DFT results

formula & symmetry & case & method & remark & result & expt. \\
\hline
CuPt-ordered GaAlAs2 & R3m & - & B1WC & - & calculated direct band gap 1.708 eV & - \\
TiAl3-type VPt3 & - & +2% biaxial strain in the (100) plane & MACE-MPA-0 (machine-learned potential) & - & E_strain 10.95 meV/atom; mean in-plane normal stress in the tension-positive convention 5.537 GPa & - \\
Nb1 W2 & Fd-3m & - & PBEsol & doubtful: two programs disagree under PBEsol & EPC constant λ 1.304 & - \\
Sc2Pd3Pt & R-3m & - & r2SCAN & - & atomic volume 17.2 Å³ per atom & - \\
K1 Na1 P1 Rb1 & P63mc & - & HSE06 & - & atomic volume 32.4 Å³ per atom & - \\
Ca1 F1 Mg1 O4 P1 & C2/c & - & r2SCAN & - & softest optical mode frequency at q = 0 (negative if unstable) 36.89 cm-1; mean electronic dielectric constant ε_∞ 2.623; long-wavelength index of refraction (isotropic average) 1.619 & refractive index 1.594 (isokite, at 589 nm, monoclinic) \\
O7 Si2 Sr1 Zr1 & C2 & +1% biaxial strain in the (001) plane & HSE06+BSE & - & binding energy of the lowest zero-momentum exciton 1.371 eV; optical gap (lowest bright exciton) 5.228 eV; BSE refractive index at 589 nm 1.894 & - \\
Al2 B1 In1 N4 & P-42m & +1% biaxial strain in the (001) plane & optB88-vdW & - & calculated direct band gap 1.920 eV & - \\
Fe1 Nb1 O6 Pb1 Sr1 & F-43m & - & HSE06 & not the ground state; doubtful: two programs disagree under PBEsol & magnetic moment per atom 0.50 Bohr magnetons per atom & - \\
ZrSi3C4 & R3m & - & PBEsol & - & m_e* 0.57 m_0 & - \\
Cd1 Cu2 S2 Sn1 Te2 & Fmm2 & - & LDA & doubtful: it includes the strain energy of another functional's geometry & enthalpy of formation -0.28 eV atom⁻¹ & - \\
Mg1 Pt1 Rh1 Sc1 & F-43m & - & PBEsol & without LO-TO splitting & highest phonon wavenumber at q = 0 (without LO–TO splitting) 304 cm-1 & - \\